Computed values

[PET-OMAD-S (machine-learned potential)] MgCdW2O6 (R3): lowest optical phonon at the zone centre (negative if imaginary) = -174.9 cm⁻¹
[DFT-PBEsol] BaZrGa2Pb2 (Amm2) (remark: doubtful: it includes the strain energy of another functional's geometry): energy of formation = -0.26 eV per atom
[DFT (LDA)] tetragonal Ta₃Mo (P4/mmm, no. 123), -2.25% equibiaxial strain in (001): density of states within about 0.2 eV of the Fermi level = 1.047 states/eV per atom, energy relative to the unstrained cell = 19.14 meV/atom, mean in-plane stress, positive in tension = -8.285 GPa
[DFT-PBEsol] Ti₃C₂Sn MAX phase: energy of formation = -0.89 eV per atom
[DFT-PBEsol] monoclinic In₆PNAs₂Sb₂ (Cm, no. 8), under +3.6% shear between [100] and [010]: calculated band gap = 0.00 eV
[DFT-PBEsol] tetragonal Ag₂Mg₂CS (P4mm, no. 99): volume = 17.4 Å³ per atom
[DFT-r2SCAN] monoclinic TaNb₂AsO₁₀ (Pm, no. 6), at 8 GPa: volume = 12.7 Å³ per atom
[DFT-PBE] trigonal Mo₂Ru₂CN₃ (P3m1, no. 156), at 8 GPa: calculated band gap = 0.00 eV